Crystal; Space group; Case; Theory; Remark; Result
m-ZrO2(-111) with 4.5 bridging OH nm⁻², after F substitution of 0.8 OH nm⁻²; -; reaction OH(surface) + 1/2 F2(g) → F(surface) + 1/2 O2(g) + 1/2 H2(g), surface area of 1.33 nm² per cell; rev-vdW-DF2//r2SCAN+rVV10; not checked against measurements; cumulative average reaction energy up to this coverage, starting from zero -0.84 eV
ligand-exchange pathway from TiCl4 + Al(C2H5)3 to Ti(C2H5)Cl3 + Al(C2H5)2Cl in the gas phase; -; -; ωB97X-D3(BJ); -; "reaction entropy ΔSr (298 K, 1 bar) 23.4 J/(mol K); reaction zero-point energy change ΔE_ZPE 0.0 kJ/mol"
InGaZnO4; P2/m; W on In's site next to interstitial O, Ga and Zn ordered in rows, charge +3, on the In site with 6 O at 2.17 to 2.23 Å and the O site with 1 Ga at 1.94 Å and 3 In at 2.21 to 2.23 Å, atom: W with 7 O at 1.88 to 2.24 Å, part of the defect; r2SCAN ΔSCF; such values missed their lab check, which had only other elements; W 4f BE shift due to initial-state effects, relative to the W-on-Ga defect at q = +3 -0.08 eV
isolated neutral Ga–Hg diatomic system; -; head-on impact, CM-frame energies, lowest electronic state obtained; scalar-relativistic ωB97M-V; not checked against measurements; "apsis of the collision at 1 eV 2.163 Å; apsis of the collision at 3 eV 1.953 Å; apsis of the collision at 10 eV 1.687 Å; apsis of the collision at 30 eV 1.435 Å; apsis of the collision at 100 eV 1.162 Å; apsis of the collision at 300 eV 0.919 Å"
Ni(PF3)2 on the Al/Ni-terminated (110) surface of NiAl; -; -; rev-vdW-DF2; this method missed its lab check; E_f (vs. Ni(s), HF(g), PH3(g), H2(g)) -4.62 eV
breakup of surface-bound SiH2Cl2 into surface-bound SiH2Cl and Cl fragments on (021)-oriented, Si-terminated C49 TiSi2 (crystal axes chosen so that a < c < b); -; -; optB88-vdW//rev-vdW-DF2; "the same calculation in rev-vdW-DF2 missed its lab check; DFT didn't follow the whole path"; "energy barrier for the surface reaction from the adsorbed initial state 0.47 eV; Ea,app (from the gas-phase reactant) 0.05 eV"
molybdenum (111) substrate carrying an adsorbed layer of atomic carbon; -; in-plane cell area 1.2 nm²; rev-vdW-DF2; -; E_f per adsorbate at 0.8 nm⁻² (average, referenced to CH4(g) and H2(g)) 1.15 eV
gas-phase reaction e + WHF → WF + H⁺ + 2e; -; -; CCSD(T)//ωB97X-D3(BJ); not checked against measurements; thermochemical threshold at 0 K 16.66 eV
freestanding anatase (I41/amd) TiO2 (100) slab with 8 cation layers; -; 2×1 surface unit cell, area 72 Å², NH3 adsorbed on both sides, 2 on each; r2SCAN on r2SCAN+rVV10 geometries; "not checked against measurements; these methods wrongly put other TiO2 phases below rutile"; "relative energy (bulk P42/mnm rutile plus free NH3 at 0 K taken as zero) 80.9 meV per cation; energy of the bulk counterpart above bulk rutile (P42/mnm) -42.5 meV per cation"
C2/m β-Ga2O3 as a free-standing (001) film of 6 cation layers; -; 5 H2O adsorbed per side per 37 Å², (2×1) surface unit cell, indices of the 12.2 × 3.0 × 5.8 Å bulk cell; one-shot HSE06 on r2SCAN+rVV10 orbitals and geometries; "not checked against measurements; some molecules are loosely bound and turn easily; sensitive to the arrangement of H"; ionization energy shift with respect to the bare film (referenced to the bulk band edge, average of both faces) -1.44 eV
reaction Co(iPr-amd)* → Co* + iPr-amd* on Al/Co-terminated CoAl(110); -; iPr-amd: N,N'-diisopropylacetamidinate; rev-vdW-DF2; "this method puts whole depositions too far uphill; the program warned about an electronic state"; ΔrE for separately adsorbed species -0.01 eV
β-Si3N4(0001) surface with 6.0 NH2 and 6.0 NH groups per nm²; -; "surface N atom (bonded to 2 H and Si, and to Hf of the adsorbate; 0.1 Å above the adsorbate-free surface's top heavy atom) beside the adsorbed product of the step N-Hf(NH2)(NEtMe)2* + NH3 → N-Hf(NH2)2(NEtMe)* + HNEtMe (earlier: Hf(NEtMe)4 binds at N-H and loses NEtMe as HNEtMe, then NH3 replaces the grafted group's NEtMe with NH2, releasing HNEtMe), coverage = 0.67/nm2"; PBEsol ΔSCF on r2SCAN+rVV10 geometries; "its lab check passed, but had no case like this; the product may have lower forms"; "N 1s binding energy (referenced to the vacuum level of the adsorbate-free surface, calibrated to one measured line) 402.63 eV; N 1s core-level shift with respect to the substrate line 2.07 eV"